## Ge-I, interstitial chromium (Cr_i) diffusion, path: the lowest for long-range travel, charge +1
HSE results
remark: the same calculation in r2SCAN missed its lab check
volume of migration, defined as +∂Em/∂p: 5.1 Å³
strain derivative of the migration barrier for biaxial strain in the (001) plane (tensile positive): -30 meV/%
min. dE_m/dε over orientations (uniaxial stress ∥ [110], tensile ε > 0): -26 meV/%
(∂Em/∂ε)_max over orientations, uniaxial stress along [110], tension positive: -3 meV/%

## H3PO4-induced splitting of Hf(OH)2F-OHf(OH)3 (HfO2 model cluster) at its Hf–O bond under aqueous conditions, 3 added explicit waters, c(etchant) = 1 mol/L, via initial addition of the new group to the metal
LC-ωPBE-D3(BJ)/SMD//B3LYP-D4 results
remark: this method missed its lab check; includes the metal's uptake of water; the metal may hold too few waters; forms with a further bridge, which can be much lower, were left out
G_rel of the reactant complex (RC) at 25 °C, with the infinitely separated reactants set to zero: -109.0 kJ/mol
Gibbs free energy of the first transition state (Hf-O bond formation) relative to the separated reactants at 25 °C: -84.3 kJ/mol
Gibbs free energy at 25 °C of intermediate Int1 (after the metal binds a new ligand other than water, before bond cleavage) referenced to the infinitely separated reactants: -141.5 kJ/mol
ΔG(separated reactants → Int2) at 25 °C, with the bond still intact and a new ligand other than water on the metal: -84.0 kJ/mol
Gibbs free energy of TS3 (Hf-O bond cleavage) relative to the separated reactants at 25 °C: -69.1 kJ/mol
G_rel of the product complex (25 °C, reference: infinitely separated reactants): -91.1 kJ/mol

## Al(dmap)(CH3)2 adsorbed on Ni(111), dmap: 1-dimethylamino-2-propoxide
rev-vdW-DF2 results
shortest O–Ni bond length between adsorbate and surface: 2.02 Å
d(Al–C) in the adsorbate: 1.97 Å
maximum C-C bond length within the adsorbate: 1.54 Å
d(Al–O) in the adsorbate: 1.83 Å
d(C–O) in the adsorbate: 1.44 Å
d(Al–N) in the adsorbate: 2.07 Å

## InGaZnO4 (P2/m), Mn on Ga's site, Ga and Zn ordered in rows, charge 0, spin 2, about Cs symmetry, nucleus: In with 6 O at 2.15 to 2.27 Å, 3.66 Å from the atom with the most spin
PBEsol on HSE06 geometries results
NQCC of ¹¹⁵In: 210 MHz
spin density integrated over the atom's Voronoi cell: 0.004 electrons